Experiment gives unstrained GeMn3 (D0_22, I4/mmm) a saturation moment per atom of 0.23 μB (298 K, composition Mn3.4Ge). When L12 GeMn3 (Pm-3m, #221) (-2% isotropic strain within the (001) plane) is calculated with HSEsol, the magnetic moment is 3.1 μ_B/atom.
When antifluorite K2S (ε_[111] = +3%, uniaxial) is calculated with PBEsol, the strain energy per atom is 2.018 meV/atom and the stress along the uniaxial loading direction (positive for tension) is 0.672 GPa.